When Ir(100) with adsorbed CHCHCCHO is calculated with rev-vdW-DF2, the minimum adsorbate–surface C–Ir distance is 2.03 Å, the minimum adsorbate–surface O–Ir distance is 2.15 Å, the length of the C–H bond in the adsorbed state is 1.10 Å, the length of the longest C-C bond within the adsorbed species is 1.45 Å and the length of the C–O bond in the adsorbed state is 1.35 Å.